With harmonic transition-state theory on rev-vdW-DF2, we obtain for Ta(NH₂)Br₃* + HBr* formation from Ta(HBr)(NH₂)Br₃* on the (101̄1) plane of ε-TaN with a terminating N layer (remark: this method missed its lab check on barriers; no saddle was found on the path) a 200 °C forward rate constant, log10(k/s⁻¹) of 13.0, a 300 °C forward rate constant, log10(k/s⁻¹) of 13.1, a 400 °C forward rate constant, log10(k/s⁻¹) of 13.1 and a base-10 logarithm of the per-site reverse rate constant in s⁻¹ at 300 °C and unit coverages of 4.5. With rev-vdW-DF2//r²SCAN+rVV10, we obtain for MoO2Cl2 adsorbed on fluorinated rutile SnO2(110), with 4.7 terminal F and 4.7 bridging F per nm² (coverage 0.78 per nm², reacted: MoO2FCl2 (with F from the surface, on F and Sn)) (remark: not checked against measurements; depends on the slab's thickness; other products may be lower) a reactive adsorption energy E_ads vs. gas-phase adsorbate (more negative = stronger binding) of -0.58 eV. Calculations on atomic Br adsorbate on the NbSi₂(101̄2) surface with Si termination with RPBE//rev-vdW-DF2 (remark: the same calculation in rev-vdW-DF2 missed its lab check on binding energies) yield a harmonic-oscillator adsorption free energy at 10 Pa, 200 °C of -1.73 eV, a harmonic-oscillator adsorption free energy at 10 Pa, 300 °C of -1.53 eV and a harmonic-oscillator adsorption free energy at 10 Pa, 400 °C of -1.32 eV. With r²SCAN + spin-orbit coupling + Boltzmann transport with a constant mean free path, we obtain for Au3Cd [Pm-3m] (r2SCAN structure) (remark: the same calculation in r2SCAN missed its lab check) a weak-field ordinary Hall coefficient at 295 K of -0.565 ×10⁻¹⁰ m³/C. With r²SCAN+rVV10, we obtain for a free-standing rock-salt (Fm-3m) MgO(100) slab with 8 cation layers (2×2 cell, with 2 HF taken up on each face per 35 Å² cell) (remark: not checked against measurements; sensitive to the arrangement of H; the k-mesh can miss a band edge) an ionization energy averaged over both surfaces of 6.59 eV, an E_ea averaged over the two sides of 1.60 eV and a calculated bandgap (counting any surface states) of 5.00 eV. Calculations on La3TlC [Pm-3m] (r2SCAN structure) with r²SCAN yield a v_F (Fermi-surface average) of 3.34 ×10⁵ m/s. With ωB97M-V//r²SCAN+rVV10, we obtain for the reaction O-H* + Hf(OMe)4 → O-Hf(OMe)3* + MeOH (first ligand exchange) on α-cristobalite SiO₂(101) with single silanols (one OH per surface Si) at 4.9 per nm² (1.63 nm² cell) (remark: not checked against measurements) a binding energy before reaction (negative if bound) of -1.37 eV, a reaction energy with both reactants and products at infinite separation of -1.18 eV, a reaction energy to the adsorbed product state, referenced to the separated reactants, before desorption of -2.04 eV and a desorption energy of the gaseous product of 0.87 eV. With LC-ωPBE-D3(BJ)/SMD//B3LYP-D4, we obtain for silicon–carbon bond scission by the HF₂⁻ ion in water for SiC or SiCO modeled as the cluster Si(OH)₃-CH₂SiH₃ (1 further explicit water, etchant at 1 mol/L, associative path) (remark: this method missed its lab check; B3LYP-D4 and ωB97M-V disagree, so the saddle may be misplaced; with so few waters the separated reactants lie too high, so the etchant seems too reactive) a largest free energy barrier at 25 °C measured from the reactants or any preceding minimum of 151.9 kJ/mol and a lg(k/s⁻¹) per bond from Eyring theory at 25 °C and c(etchant) = 1 mol/L of -13.8.